Simulation summary

Formula & Symmetry & Case & Functional & Remark & Result \\
\hline
Mo5Nb6Ti & Immm, no. 71 & - & DFT (PBEsol) & - & ΔH_f -0.1 eV/atom \\
K3NaAu2Bi2 & Pm & Ag substituting for Au, 25% Ag & HSE06 hybrid DFT & - & calculated maximum bandgap in the neighbourhood of the Fermi energy 1.109 eV; calculated HOMO-LUMO gap 1.109 eV \\
YAu4 & C2/m & (100) surface, 10.0 Å film & rMS-RPBEl & doubtful: it includes the strain energy of another functional's geometry & E_surf 1.2 J m⁻² \\
HfRu3Zr2 & P4/mmm, no. 123 & - & r2SCAN meta-GGA & - & N(E) within ~0.4 eV of E_F 0.281 states/eV per atom \\
CuPd4Sn & C2/m, no. 12 & - & HSE06 hybrid DFT & - & calculated electronic band gap 0.0 eV \\
MgPb3Se5Sn & Cm, no. 8 & - & r2SCAN meta-GGA & - & direction-averaged hole mass m_h (harmonic mean) 0.186 m₀; formation energy referenced to the C2/m phases of MgPb4Se5 and MgSn4Se5 -1.116 meV/atom \\
BiSbSe3 & Cm, no. 8 & - & HSE06+D3 & - & D_calc 6.538 g/cm^3; mean nearest-neighbor separation 2.799 Å; cell length a 7.053 Å; b-axis length 12.21 Å; lattice parameter c 10.05 Å; angle β between the conventional lattice vectors a and c 90.08 ° \\
NaO6RuSr2 & P21/c, no. 14 & neutral O vacancy (site 2 of 3), 40-atom cell, chemical potentials of the pure elements & DFT (PBEsol) & - & formation energy 0.7 eV \\
Al3CoRh2 & P4/mmm, no. 123 & (101) facet, thickness t = 11.1 Å & DFT (PBEsol) & - & mean nearest-neighbor separation 2.456 Å; height difference between the highest and lowest nuclei in the film 9.924 Å; shortest nearest-neighbor distance 2.331 Å \\
GaInP2 & Cm, no. 8 & (010) facet, thickness t = 4.0 Å & PBEsol+D3(BJ) & doubtful: it includes the strain energy of another functional's geometry & E_surf 0.9 J m⁻² \\
Pb2CdTe3 & Immm & neutral Cd vacancy, 30-atom cell, from the pure elements & HSE06 hybrid DFT & doubtful: it includes the strain energy of another functional's geometry & formation energy 2.0 eV \\
TaW2Mo2 & R-3m & (0001) surface, 9.1 Å film & DFT (PBEsol) & - & E_vac − E_F 4.1 eV \\